1. SrTiF6 in R-3m, (11-20) surface, 10.7 Å film: r2SCAN ionization energy 9.73 eV
2. Al$_{7}$Cu$_{2}$LaY$_{2}$ in C2/m: vdW-DF density of states within about 0.4 eV of the Fermi level 0.407 states/eV per atom
3. CaPt2O4 in P42/mmc, neutral Pt vacancy, 28-atom cell: r2SCAN density of states within about 0.4 eV of the Fermi level 0.689 states/eV per atom
4. AsNiSb in Pmn2$_{1}$, Sb$_\text{Ni}$[0] defect, 24-atom simulation cell: r2SCAN mean outward shift of the defect site's first shell of neighbours 0.274 Å, largest shift of a host atom 0.322 Å
5. F$_{4}$MgMn in C2/c, (001) facet, t$_{film}$ = 3.6 Å: PBEsol surface energy 0.46 J/m2
6. Au$_{2}$Sn$_{2}$Sr in P2$_{1}$/m, (010) facet, t$_{film}$ = 6.9 Å: r2SCAN work function 3.89 eV
7. FeO$_{6}$Sb$_{2}$ in P4$_{2}$/mnm: optPBE-vdW density of states within about 0.4 eV of the Fermi level 0.208 states/eV per atom, spin polarisation near the Fermi level -85.25 %, largest spin moment on one atom 3.651 μB
8. Ca$_{6}$O$_{8}$V in I4/mmm, Ca$_\text{i}$[0] defect, 30-atom simulation cell: r2SCAN (remark: doubtful: the average over energy may be far from the value at the Fermi level itself, and can even change the other way) density of states within about 0.4 eV of the Fermi level 0.158 states/eV per atom
9. ordered Ga$_{0.5}$Al$_{0.5}$Sb in Pca2$_{1}$, (100) facet, t$_{film}$ = 15.0 Å: MVS electron affinity 4.16 eV
10. La$_{2}$MgOY in P4/mmm, v$_\text{Mg}$[0] defect, 40-atom supercell, referenced to the pure elements: TM (remark: doubtful: it includes the strain energy of another functional's geometry) formation energy 2.12 eV
11. copper germanide in P6$_{3}$/mmc, v$_\text{Ge}$[0] defect, 24-atom simulation cell: PBEsol density of states within about 0.4 eV of the Fermi level 0.276 states/eV per atom
12. CdMgTe$_{4}$Zn$_{2}$ in R3m, (11$\bar{2}$0) facet, t$_{film}$ = 4.4 Å: PBEsol theoretical band gap 2.38 eV
13. AuCsSe$_{3}$ in C2/c, (001) facet, t$_{film}$ = 10.6 Å: PET-OMat-S+D3(BJ) (machine-learned potential) surface energy 0.23 J/m2
14. AgIn$_{4}$ in I4/m, (001) facet, t$_{film}$ = 4.9 Å: HISS (remark: doubtful) work function 4.26 eV
15. Al$_{2}$As$_{4}$Ba$_{2}$Mg in P$\bar{1}$, Na$_\text{Mg}$ defect, sublattice concentration 1/4: HSE06 theoretical widest gap near the Fermi level 0.595 eV, theoretical gap between filled and empty levels 0.000 eV
16. AsBaSb in P3m1, Si$_\text{As}$ defect, sublattice concentration 1/9: PBEsol density of states within about 0.4 eV of the Fermi level 0.366 states/eV per atom
17. CaNNiP in P4/nmm: PBEsol volume 13.2 Å³/atom
18. PtNi3O6 in R3, neutral Pt-on-Ni antisite (site 3 of 3), 40-atom cell: PBEsol net spin moment of the cell 0.000 μB, largest spin moment on one atom 1.301 μB
19. MgO$_{5}$TiZr in Cmc2$_{1}$, Sb$_\text{Ti}$ defect, sublattice concentration 1/6: evGW@r2SCAN theoretical widest gap near the Fermi level 3.272 eV, theoretical gap between filled and empty levels 2.104 eV
20. cubic calcium metasilicate perovskite in Pm$\bar{3}$m: rigid-ion Morse (force field) longitudinal speed of sound in a polycrystal 9.881 km/s, transverse speed of sound in a polycrystal 5.401 km/s, elastic Debye temperature 841.9 K; vs measured: CaSiO3 (wollastonite, P-1): longitudinal speed of sound = 7.48 km/s, transverse speed of sound = 4.26 km/s, Debye temperature = 594 K (from elastic constants)
21. GePt$_{8}$ in I4/mmm, (100) facet, t$_{film}$ = 12.4 Å: HSE06 density of states within about 0.2 eV of the Fermi level 0.685 states/eV per atom
22. Co$_{2}$RuTa in I4/mmm, (100) facet, t$_{film}$ = 9.2 Å: LDA work function 4.80 eV
23. BGa$_{2}$N$_{3}$ in Imm2, (100) facet, t$_{film}$ = 5.9 Å: HSE06 ionization energy 6.14 eV
24. PtS$_{4}$Se$_{2}$Sn$_{2}$, v$_\text{S}$[0] defect (site 2 of 4) in a sheet, 27-atom supercell, referenced to the pure elements: PET-OMat-S (machine-learned potential) formation energy 1.69 eV